| crystal | symmetry | case | method | theoretical band gap [eV] |
|---|---|---|---|---|
| CaIr₂GaSi (calcium iridium gallium silicide) | P4/nmm | - | HSE | 0.0 |
| Cd2HgO3 | R-3m | (11-20) surface, 6.8 Å film | r2SCAN+rVV10 | 0.9 |
| Ca-Rh-Cu compound Ca₃RhCu | P2₁/m | - | GGA-PBEsol | 0.0 |
| V-W-Mo compound V₃W₂Mo₃ | Immm | (100) surface plane, 4.6 Å film | vdW-DF3-opt2 | 0.0 |